* hexagonal close-packed rhodium metal, (0001) face, slab thickness = 10.8 Å: DFT (r2SCAN) near-Fermi-level density of states (DOS, window half-width ≈ 0.2 eV) 1.622 states/eV per atom
* B2 ScAg [Pm-3m]: DFT (PBEsol) near-Fermi-level density of states (DOS, window half-width ≈ 0.2 eV) 0.867 states/eV per atom, mean magnitude of the group velocity on the Fermi surface 4.266 10⁵ m/s
* gamma-CuTi-type ZrAg, (100) face, slab thickness = 3.4 Å: DFT (LDA) near-Fermi-level density of states (DOS, window half-width ≈ 0.2 eV) 1.164 states/eV per atom
* AgTiGe [P-62m], (10-10) face, slab thickness = 5.8 Å: DFT (PBE) near-Fermi-level density of states (DOS, window half-width ≈ 0.2 eV) 0.942 states/eV per atom, spin polarization around the Fermi energy 4.77 %, maximum spin magnetic moment on a single atom 0.269 μB
* MnP-type nickel monosilicide: vdW-DF-C09 near-Fermi-level density of states (DOS, window half-width ≈ 0.2 eV) 0.257 states/eV per atom
* Ti2CN [Pmmn], (001) face, slab thickness = 6.0 Å: DFT (r2SCAN) near-Fermi-level density of states (DOS, window half-width ≈ 0.2 eV) 0.589 states/eV per atom
* δ-tungsten mononitride, (11-20) face, slab thickness = 7.1 Å: rev-vdW-DF2 near-Fermi-level density of states (DOS, window half-width ≈ 0.2 eV) 0.629 states/eV per atom
* B20 PtAl [P2_13], (110) face, slab thickness = 6.9 Å: DFT (PBEsol) near-Fermi-level density of states (DOS, window half-width ≈ 0.2 eV) 0.460 states/eV per atom
* titanium(II) sulfide, slab cut parallel to the (10-10) plane, about 8 Å thick, with tellurium in place of the outermost sulfur: DFT (PBE) near-Fermi-level density of states (DOS, window half-width ≈ 0.2 eV) 0.993 states/eV per atom, spin polarization around the Fermi energy 18.44 %, maximum spin magnetic moment on a single atom 0.508 μB
* SnMoS2Se2 [Pm], sheet, 1 layer: PBE+D3(BJ) near-Fermi-level density of states (DOS, window half-width ≈ 0.2 eV) 0.369 states/eV per atom
* Fe2PtNi [Pmmm], (110) surface, 8.5 Å film: DFT (LDA) near-Fermi-level density of states (DOS, window half-width ≈ 0.2 eV) 0.996 states/eV per atom, spin polarization around the Fermi energy -51.65 %, maximum spin magnetic moment on a single atom 2.765 μB
* BaCu2As2 [I4/mmm], (100) face, slab thickness = 8.4 Å: rev-vdW-DF2 (remark: doubtful) near-Fermi-level density of states (DOS, window half-width ≈ 0.2 eV) 0.448 states/eV per atom
* SnCd2Se2Te [P-3m1], (11-20) face, slab thickness = 6.3 Å: PBE+D3 near-Fermi-level density of states (DOS, window half-width ≈ 0.2 eV) 0.391 states/eV per atom
* D019 Mg3Cd, (10-11) face, slab thickness = 11.0 Å: DFT (PBEsol) (remark: doubtful) near-Fermi-level density of states (DOS, window half-width ≈ 0.2 eV) 0.500 states/eV per atom
* FeB4 [Pnnm], (010) surface, 5.3 Å film: DFT (LDA) (remark: doubtful) near-Fermi-level density of states (DOS, window half-width ≈ 0.2 eV) 0.462 states/eV per atom
* TiMoN2 [P-3m1], (10-10) face, slab thickness = 4.9 Å: DFT (LDA) near-Fermi-level density of states (DOS, window half-width ≈ 0.2 eV) 0.529 states/eV per atom